proton dissociation step [Ir(OH)(H$_{2}$O)$_{5}$]^2+ <=> [Ir(OH)$_{2}$(H$_{2}$O)$_{4}$]^+ + H^+ in water | ωB97M-V/SMD//B3LYP-D4 with 12 explicit outer waters (remark: this method missed its lab check; the method's mean absolute error on like measurements is 1.6 log units) | pK_a at 25 °C 3.7 | standard Gibbs free energy change for the reaction at 25 °C 21.4 kJ mol⁻¹
[MoO$_{2}$(O$_{2}$)(H$_{2}$O)$_{2}$] = [MoO$_{2}$(O$_{2}$)(OH)]⁻ + H$_{2}$O + H⁺ in water, ligand, in any protonation state: peroxide | ωB97M-V/SMD//B3LYP-D4 with no outer waters and a literature proton hydration energy (remark: this method missed its lab check; the method's mean absolute error on like measurements is 4.1 log units) | pK_a at 25 °C -6.0 | standard Gibbs free energy change for the reaction at 25 °C -34.4 kJ mol⁻¹
solution-phase ionization [Si(C$_{6}$H$_{4}$O$_{2}$)$_{2}$(OH)]⁻ + H$_{2}$O ⇄ [Si(C$_{6}$H$_{4}$O$_{2}$)$_{2}$(OH)$_{2}$]²⁻ + H⁺ (solvent: water), ligand, in any protonation state: catecholate | ωB97M-V/SMD//B3LYP-D4 with no outer waters and a literature proton hydration energy (remark: this method missed its lab check; the method's mean absolute error on like measurements is 4.1 log units) | pK_a at 25 °C 13.5 | standard Gibbs free energy change for the reaction at 25 °C 77.3 kJ mol⁻¹
reaction [Ta(C$_{2}$H$_{3}$O$_{2}$)(OH)$_{4}$(H$_{2}$O)](aq) ⇌ [Ta(C$_{2}$H$_{3}$O$_{2}$)(OH)$_{5}$]⁻(aq) + H⁺(aq), ligand, in any protonation state: acetate | PBE0-D3(BJ)/SMD//B3LYP-D4 with no outer waters and a literature proton hydration energy (remark: the same calculation in ωB97M-V/SMD missed its lab check; the method's mean absolute error on like measurements is 4.1 log units) | pK_a at 25 °C 7.8
[Ag(C$_{3}$H$_{4}$N$_{2}$)(H$_{2}$O)$_{2}$]⁺ = [Ag(C$_{3}$H$_{4}$N$_{2}$)(OH)] + H$_{2}$O + H⁺ (aqueous), ligand, in any protonation state: pyrazole | PBE0-D3(BJ)/SMD//B3LYP-D4 with 12 explicit outer waters (remark: the same calculation in ωB97M-V/SMD missed its lab check; the method's mean absolute error on like measurements is 2.2 log units) | pK_a at 25 °C 7.3
the aqueous equilibrium [Cr(NH3)2(H2O)4]³⁺ ⇌ [Cr(NH3)2(OH)(H2O)3]²⁺ + H⁺ | ωB97M-V/C-PCM//B3LYP-D4 with no outer waters and a literature proton hydration energy (remark: the same calculation in ωB97M-V/SMD missed its lab check) | pK_a at 25 °C -9.4
acid dissociation [Y(OH)(H$_{2}$O)$_{7}$]²⁺ ⇌ [Y(OH)$_{2}$(H$_{2}$O)$_{5}$]⁺ + H$_{2}$O + H⁺ in water | ωB97M-V/SMD//B3LYP-D4 with 12 explicit outer waters (remark: this method missed its lab check; the method's mean absolute error on like measurements is 1.6 log units) | pK_a at 25 °C 9.7 | standard Gibbs free energy change for the reaction at 25 °C 55.2 kJ mol⁻¹
the aqueous equilibrium [YCl(H2O)7]²⁺ ⇌ [YCl(OH)(H2O)6]⁺ + H⁺ | ωB97M-V/SMD//B3LYP-D4 with 12 explicit outer waters (remark: this method missed its lab check; the method's mean absolute error on like measurements is 1.6 log units; a species may have a lower form) | pK_a at 25 °C 9.3 | standard Gibbs free energy change for the reaction at 25 °C 52.9 kJ mol⁻¹